ordered Cd0.75Mg0.125Zn0.125S0.75Se0.25 [Fmm2] by vdW-DF3-opt1 (remark: doubtful: it includes the strain energy of another functional's geometry) => mixing energy relative to Cd3ZnS3Se and Cd3MgS3Se in the Pmm2 structure -0.160 meV atom⁻¹